When SrZrN2 [P4/nmm] is calculated with DFT (r2SCAN), the shear modulus μ is 43.3 GPa, the tensile modulus is 116 GPa, the negative ratio of transverse to axial strain is 0.33, the mass per unit volume is 5.05 g/cm3, the hydrostatic bulk modulus is 116 GPa and the elastic anisotropy index Aᵁ is 2.8.
We ran DFT (r2SCAN) on La3Au2Zn9 [Immm] and found that its shear modulus μ is 29.0 GPa, its tensile modulus is 77.6 GPa, its negative ratio of transverse to axial strain is 0.34, its mass per unit volume is 8.52 g/cm3, its hydrostatic bulk modulus is 79.0 GPa and its elastic anisotropy index Aᵁ is 0.46.
Experiment gives Pb (Fm-3m) a shear modulus of 5.59 GPa (fcc), a Young's modulus of 16 GPa (fcc, 298 K), a Poisson's ratio of 0.44 (cast), a density of 11.34 g/cm³ (at STP) and a bulk modulus of 44.7 GPa (fcc, polycrystal). When Pb [Fm-3m] is calculated with DFT (r2SCAN), the shear modulus μ is 10.6 GPa, the tensile modulus is 29.5 GPa, the negative ratio of transverse to axial strain is 0.39, the mass per unit volume is 11 g/cm3, the hydrostatic bulk modulus is 44.2 GPa and the elastic anisotropy index Aᵁ is 1.8.
We ran DFT (r2SCAN) on C2 Ga2 Mn3 Ti1 [P3m1] and found that its shear modulus μ is 103 GPa, its tensile modulus is 254 GPa, its negative ratio of transverse to axial strain is 0.24, its mass per unit volume is 6.61 g/cm3, its hydrostatic bulk modulus is 160 GPa and its elastic anisotropy index Aᵁ is 0.02.